According to r2SCAN+rVV10, the band of the rock of CH3 bonded to Si (mixed with the antisymmetric Si-C stretch of CH3 bonded to Si; the 2nd highest in wavenumber of 3 such; 2 modes per cell) at the reacting site before the step O-SiMe3* + ZnEt2 → O-ZnEt* + SiMe3Et (earlier: SiMe3(NMe2) binds at O-H and loses NMe2 as HNMe2) on hydroxylated α-cristobalite SiO₂(101) (single silanols, 4.9 OH/nm²) (1.6 nm² cell) (remark: such values missed their lab check in r2SCAN+rVV10) has a harmonic wavenumber of the band's lowest mode of 758 cm-1 and a harmonic wavenumber of the band's highest mode of 767 cm-1. According to RPBE on r2SCAN geometries, silver incorporated on the nickel sublattice in Ni₂Al₃ (No. 164) (remark: not checked against measurements) has a solution energy (against bulk Ag and bulk Ni) of 1.68 eV. According to TASK, interstitial oxygen near the interface between amorphous HfO₂ and the underlying amorphous InGaZnO₄ (3.8 Å into the amorphous HfO2 from interface 1, bonded to 3 Hf at charge +2, bonded to 1 Ga + 2 Hf + 1 In at charge -2) (remark: one site in one model; the defect moves or rebonds away from this site; not converged with the cell's size; the same calculation in HSE06 missed its lab check) has a transition level above valence band of amorphous InGaZnO4 (+2/0) of 0.46 eV. According to HSE06, rhenium incorporated on the tin sublattice in rutile SnO₂ (No. 136) (net spin 2 μB at charge +1 and 3 μB at charge 0) (remark: such values missed their lab check) has a relaxation energy (charge +1, from the geometry of charge 0) of 0.88 eV, a Huang Rhys factor (charge +1, from the geometry of charge 0) of 14, an effective phonon energy (charge +1, along the +1/0 configuration coordinate) of 56 meV, a relaxation energy (charge 0, from the geometry of charge +1) of 0.92 eV, a Huang Rhys factor (charge 0, from the geometry of charge +1) of 15 and an effective phonon energy (charge 0, along the +1/0 configuration coordinate) of 55 meV. At the HSE06 ΔSCF level, a Ge atom (bonded to 3 Si at 2.38 to 2.44 Å; 2.1 Å from the defect's centre; 3.1 Å into the Si0.75Ge0.25 from the Si0.75Ge0.25/SiO2 interface at the channel's upper face) at a Si vacancy (charge -2; 1.7 Å into the Si0.75Ge0.25 from the Si0.75Ge0.25/SiO2 interface at the channel's upper face) in a stack of HfO2/SiO2 on Si0.75Ge0.25(001) strained to Si (remark: atoms' shifts narrowly missed their lab check; one small model of the interface; the alloy is an ordered stand-in; atoms move off their sites) shows a core-level Ge 2p binding-energy shift (relative to the mean line inside the Si0.75Ge0.25 without the defect) of -1.42 eV. According to PBEsol, an isolated gold adatom on the (0001) surface of ruthenium subjected to 3% tensile biaxial strain (remark: not checked against measurements) has a hopping diffusion barrier in the easiest direction of 0.130 eV. According to rev-vdW-DF2, cyclo[CH2CH2CH2CH2CH] adsorbed on Al/Ru-terminated RuAl(110) (remark: this method missed its lab check) has a formation energy (against CH4(g) and H2(g)) of 3.19 eV. According to RPBE//rev-vdW-DF2, the SiH₃CH₃ adsorbate on a C54-type TiSi₂(111) slab with Si termination and 3.7 preadsorbed N(CH₃)₂ per nm² (1.36 nm² cell) (remark: the same calculation in rev-vdW-DF2 missed its lab check on clean surfaces) has an adsorption energy (negative if bound) of 0.15 eV.